{"compound": "BaGaAlSe4", "space_group": "P4/nbm", "method": "PBEsol", "mean atomic volume [Å^3/atom]": 28.0}
{"compound": "Pd20AgAu3", "space_group": "I4/mmm", "method": "PET-OMat-S (machine-learned potential)", "mean atomic volume [Å^3/atom]": 15.7}
{"compound": "Mg2Cd2HgSSe4", "space_group": "Pm", "method": "r2SCAN", "mean atomic volume [Å^3/atom]": 27.2}
{"compound": "Sn2SiSe2S2", "space_group": "Cm", "method": "HSE06", "mean atomic volume [Å^3/atom]": 30.4}
{"compound": "ordered SrSnSe1.5S0.5", "space_group": "Cm", "method": "r2SCAN", "mean atomic volume [Å^3/atom]": 29.2}
{"compound": "ordered PbSe0.6Te0.4", "space_group": "Immm", "method": "HSE06", "mean atomic volume [Å^3/atom]": 31.5}
{"compound": "Mg2AgGaSeS3", "space_group": "Cm", "method": "r2SCAN", "mean atomic volume [Å^3/atom]": 22.9}
{"compound": "ordered Hf0.8Zr0.2S1.6Te0.4", "space_group": "C2/m", "method": "r²SCAN+D3(BJ)", "mean atomic volume [Å^3/atom]": 24.9}
{"compound": "ordered PdSe0.5S1.5", "space_group": "Pc", "method": "rVV10", "mean atomic volume [Å^3/atom]": 20.6}
{"compound": "ordered Cd0.4Zn0.6S0.4Se0.6", "space_group": "Cm", "method": "PET-OMat-S (machine-learned potential)", "mean atomic volume [Å^3/atom]": 24.6}
{"compound": "Ba2SrWO6", "space_group": "C2/m", "method": "r2SCAN", "mean atomic volume [Å^3/atom]": 15.8}
{"compound": "Au9Cu2Ag", "space_group": "Cmmm", "method": "PET-OMat-S (machine-learned potential)", "mean atomic volume [Å^3/atom]": 17.0}